PBEsol run on GaAlO3 (space group Cm), Ti substituting for Al (6-fold site), 1 in 6 finished: substitution energy E_sub = 0.91 eV
r²SCAN run on monoclinic Mo₂TaW₂ (space group C2/m, no. 12), (100) surface plane, 12.9 Å slab finished: surface formation energy = 3.66 J/m2
PBEsol run on rhombohedral AsGaInSb (space group R3m, no. 160), (112̄0) surface plane, 8.8 Å slab finished: theoretical band gap = 0.85 eV
WC run on SnSiO4 (space group Cmmm), (010) surface, 9.7 Å film finished: CBM depth below vacuum = 6.07 eV
PBE run on FeRh, (110)-oriented film, around 8 angstroms thick, outermost iron swapped out for titanium finished: N(E) within ~0.2 eV of E_F = 1.014 states/eV per atom, spin polarisation near the Fermi level = -35.58 %, highest spin magnetic moment among all atomic sites = 2.928 μB
PBE run on Sn2GeSi (space group C2/m), (110) surface, 12.2 Å film, hydrogen-capped finished: surface energy referenced to the bulk and molecular H₂ = 0.418 J/m2
optB88-vdW run on orthorhombic CNTi₃V (space group Imm2, no. 44), (100) surface plane, 4.1 Å slab (remark: doubtful: it includes the strain energy of another functional's geometry) finished: surface formation energy = 2.27 J/m2
PBEsol run on tetragonal AgCuIn₄ (space group I422, no. 97), (100) surface plane, 13.5 Å slab finished: surface formation energy = 0.71 J/m2
AM05 run on trigonal ordered Si₀.₀₆₂₅Ge₀.₉₃₇₅ (space group P3m1, no. 156), neutral germanium vacancy (site 9 of 15), supercell of 48 atoms, under germanium-rich conditions (remark: doubtful: it includes the strain energy of another functional's geometry) finished: defect formation energy = 2.11 eV
PBE0@PBE run on CaGa4O7 (space group C2/c), neutral O vacancy (site 4 of 4), 24-atom cell finished: theoretical max. energy gap near E_F = 4.185 eV, theoretical E_LUMO − E_HOMO = 4.185 eV
HSE06 run on C, phosphorus on a lattice site in a sheet, sublattice concentration 1/32 finished: theoretical E_LUMO − E_HOMO = 0.779 eV, net magnetic moment of the simulation cell (spin only) = 1 μB, highest spin magnetic moment among all atomic sites = 0.109 μB
PBE run on monoclinic AlO₃Sc (space group C2/m, no. 12), (001) surface plane, 12.8 Å slab finished: E_vac − E_VBM = 6.06 eV